Computed values

* YPt2Sn2 (I4/mmm): PBEsol+SOC density of states within about 0.2 eV of the Fermi level 0.525 states/eV per atom
* MgAl2B6 (P6/mmm): SG4 density of states within about 0.2 eV of the Fermi level 0.093 states/eV per atom
* Au2Pb3 (P63/mmc): MS-PBEl density of states within about 0.2 eV of the Fermi level 0.484 states/eV per atom
* UPt₄Cu (F4̄3m): rVV10 (remark: doubtful: the cells may be in different spin or electronic states, so their differences needn't come from the stated change) density of states within about 0.2 eV of the Fermi level 1.499 states/eV per atom
* Ni₂Mn (P3̄m1): PBEsol+SOC (remark: not the ground state) density of states within about 0.2 eV of the Fermi level 1.422 states/eV per atom, largest spin moment on one atom 2.636 μB, largest orbital moment on one atom, in size 0.009 μB
* Ni₂CoSi (F4̄3m): DFT-HSE06 density of states within about 0.2 eV of the Fermi level 0.437 states/eV per atom, mean Fermi velocity 3.985 10⁵ m/s, shear modulus (Hill average) 59.07 GPa, Young's modulus (Hill average) 164.1 GPa, elastic constant C11 273.7 GPa, elastic constant C12 233.4 GPa
* Ga₃Sb₂ (R3̄m): r²SCAN-L density of states within about 0.2 eV of the Fermi level 0.456 states/eV per atom
* Hf2CoGe2 (C2/m), at 15 GPa: optPBE-vdW density of states within about 0.2 eV of the Fermi level 0.507 states/eV per atom
* W₂Pt₃ (I4/mmm): SCAN density of states within about 0.2 eV of the Fermi level 0.688 states/eV per atom
* BaAuSn3 (I4mm): DFT-PBEsol density of states within about 0.2 eV of the Fermi level 0.265 states/eV per atom
* In₂Al₃N₃P₂ (R3m): MS0 density of states within about 0.2 eV of the Fermi level 0.066 states/eV per atom
* CdAsI (P21/m), +1.5% biaxial strain in the (001) plane: rVV10 density of states within about 0.2 eV of the Fermi level 0.209 states/eV per atom, energy relative to the unstrained cell 1.794 meV/atom, mean in-plane stress, positive in tension 0.546 GPa
* Co₄Ga₃Sn (P4/mmm): MS0 density of states within about 0.2 eV of the Fermi level 0.416 states/eV per atom
* RuCoNi2Al4 (Amm2): DFT-r2SCAN density of states within about 0.2 eV of the Fermi level 0.304 states/eV per atom, spin polarisation near the Fermi level 32.59 %, largest spin moment on one atom 0.920 μB
* PuMg₂ (Fd3̄m): DFT (LDA) density of states within about 0.2 eV of the Fermi level 2.194 states/eV per atom, spin polarisation near the Fermi level 55.46 %, shear modulus (Hill average) 19.84 GPa, Young's modulus (Hill average) 51.42 GPa, elastic constant C11 79.89 GPa, elastic constant C12 23.05 GPa
* RuPd4PtSi3 (Amm2): DFT-PBEsol density of states within about 0.2 eV of the Fermi level 0.402 states/eV per atom, shear modulus (Hill average) 63.22 GPa, Young's modulus (Hill average) 172.0 GPa, Poisson's ratio (Hill average) 0.360, longitudinal speed of sound in a polycrystal 5.221 km/s, transverse speed of sound in a polycrystal 2.439 km/s